Calculated properties

We ran HSEsol on Ag₂TlPO₄ [I-42m, tetragonal] and found that its elastic stiffness constant C44 is -7.85 GPa. Experimentally, unstrained KH (cubic, Fm-3m) has a refractive index of 1.453 (at 589 nm). When B2 KH (under biaxial strain of -1.2% in the (001) plane) is calculated with r2SCAN+D4, the frequency of the lowest Γ-point optical mode (negative values denote imaginary frequencies) is 469.8 1/cm, the mean high-frequency relative permittivity is 2.930, the long-wavelength index of refraction (isotropic average) is 1.712 and the birefringence n∥ − n⊥ relative to the optic axis is 0.004. When Sc₂Co₂MnFeGe₄ [C222, orthorhombic] is calculated with MS2 (remark: not the ground state), the net spin moment is 0.76 Bohr magnetons per atom. We ran PBEsol on LaPdAuZn [R3m, rhombohedral] and found that its elastic stiffness constant C13 is 67.20 GPa, its elastic stiffness constant C33 is 114.5 GPa, its elastic stiffness constant C44 is 29.07 GPa, its ν_VRH is 0.344, its aggregate compressional wave velocity VP is 3.626 km s⁻¹ and its transverse elastic wave velocity in the polycrystal is 1.766 km s⁻¹.